First-principles data

CdAlSbSe in R3m | r2SCAN | hole eff. mass (directional harmonic avg.): 0.212 m_0
Sr$_{2}$Ca$_{2}$Bi$_{2}$S in No. 139 | PBEsol | hole eff. mass (directional harmonic avg.): 0.185 m_0 | Hill shear modulus: 25.19 GPa | E$_{VRH}$: 61.86 GPa | elastic stiffness constant C$_{11}$: 91.40 GPa | elastic stiffness constant C$_{12}$: 9.58 GPa
CaAlAsO in No. 186 | r2SCAN | hole eff. mass (directional harmonic avg.): 0.347 m_0
BeZnS$_{2}$ in No. 8 | BEEF-vdW | hole eff. mass (directional harmonic avg.): 0.515 m_0
MoTlOCl$_{4}$ in No. 5 | r²SCAN+rVV10 | hole eff. mass (directional harmonic avg.): 1.087 m_0 | maximum site-projected spin moment: 0.467 Bohr magnetons
BeZn3TeS3 in R3m | PBEsol | hole eff. mass (directional harmonic avg.): 0.379 m_0 | Hill shear modulus: 34.95 GPa | E$_{VRH}$: 90.26 GPa | highest Γ-point phonon frequency of the simulation cell: 506.4 1/cm | ΔE$_{mix}$ vs. P$\bar{4}$3m BeZn$_{3}$Te$_{4}$ and P$\bar{4}$3m BeZn$_{3}$S$_{4}$: 57.41 meV atom⁻¹ | Poisson's ratio from the Hill-averaged bulk and shear moduli: 0.291
Sn$_{4}$Se$_{3}$SC$_{4}$N$_{4}$F$_{4}$ in No. 6 | rev-vdW-DF2 (remark: doubtful) | hole eff. mass (directional harmonic avg.): 1.149 m_0
Sr$_{2}$Pb$_{4}$I$_{5}$Br$_{7}$ in No. 6 | rVV10 (remark: doubtful) | hole eff. mass (directional harmonic avg.): 1.059 m_0
Ca$_{9}$TeSe$_{2}$C$_{9}$ in No. 189 | rSCAN | hole eff. mass (directional harmonic avg.): 0.574 m_0 | median optical transition energy: 5.413 eV | ΔE$_{mix}$ vs. P$\bar{6}$m2 Ca$_{3}$SeC$_{3}$ and P$\bar{6}$m2 Ca$_{3}$TeC$_{3}$: 2.527 meV atom⁻¹
Ca$_{2}$Pb$_{4}$TeSe$_{3}$S$_{2}$ in No. 25 | LDA | hole eff. mass (directional harmonic avg.): 0.137 m_0
Sr$_{3}$As$_{2}$ in No. 71 | r²SCAN+rVV10 (remark: doubtful: the gap is so narrow that the bands may be inverted) | hole eff. mass (directional harmonic avg.): 0.737 m_0
Al$_{2}$PAs in No. 11 | r2SCAN | hole eff. mass (directional harmonic avg.): 0.208 m_0
half-Heusler TiRhSb in F-43m | BEEF-vdW | hole eff. mass (directional harmonic avg.): 0.718 m_0 | Hill shear modulus: 52.59 GPa | E$_{VRH}$: 139.6 GPa | elastic stiffness constant C$_{11}$: 195.9 GPa | elastic stiffness constant C$_{12}$: 103.9 GPa
AlOCl in No. 29, 2D form, 1 layer thick | r²SCAN+rVV10 (remark: doubtful) | hole eff. mass (directional harmonic avg.): 1.460 m_0
MnNiS2O8 in P-3m1 | PBEsol (remark: doubtful) | hole eff. mass (directional harmonic avg.): 3.507 m_0
UB2O6 in C2/c, sheet, 2 layers | rVV10 (remark: doubtful) | hole eff. mass (directional harmonic avg.): 6.423 m_0
InGaSe$_{3}$ in No. 12 | r²SCAN+D3(BJ) | hole eff. mass (directional harmonic avg.): 0.866 m_0
ordered RbLiSe0.25S0.25Te0.5 in I4mm | mTASK (remark: doubtful) | hole eff. mass (directional harmonic avg.): 1.114 m_0
AgCdHgAlS4 in Ama2 | PBEsol | hole eff. mass (directional harmonic avg.): 0.302 m_0 | ΔE$_{mix}$ vs. Ama2 AgCd$_{2}$AlS$_{4}$ and Ama2 AgHg$_{2}$AlS$_{4}$: -2.266 meV atom⁻¹
CuAgAl$_{2}$S$_{3}$Te in No. 1 | r2SCAN (remark: doubtful) | hole eff. mass (directional harmonic avg.): 0.632 m_0
FeWO$_{4}$Cl in No. 129, 2D form, number of layers: 2 | vdW-DF-cx (remark: not the ground state) | hole eff. mass (directional harmonic avg.): 2.745 m_0 | maximum site-projected spin moment: 3.936 Bohr magnetons
AlAsO$_{4}$ in No. 65 | vdW-DF3-opt1 | hole eff. mass (directional harmonic avg.): 1.267 m_0 | Hill shear modulus: 139.6 GPa | E$_{VRH}$: 345.8 GPa | Poisson's ratio from the Hill-averaged bulk and shear moduli: 0.238 | polycrystalline longitudinal sound velocity: 9.040 km/s
Cs$_{2}$MgI$_{4}$ in No. 139 | r2SCAN | hole eff. mass (directional harmonic avg.): 0.936 m_0
Cs$_{2}$KRbTe$_{4}$Se$_{2}$ in No. 8 | optPBE-vdW (remark: doubtful) | hole eff. mass (directional harmonic avg.): 1.519 m_0